Simulation summary

Al8Fe4La (space group I4/mmm) ((001) plane strained biaxially by -1.5%) was studied in r²SCAN+rVV10, where its magnetic moment equals 0.5 μB per atom.